Simulation summary

* m-HfO2, Sr at the Hf position neighboring N at the O position (Sr_Hf–N_O), defect charge +2, O site with CN = 3, C1 point symmetry: r²SCAN bond length N-O (the shortest at the defect, 96-site cell, one k-point) 1.334 Å, net spin moment 1 μB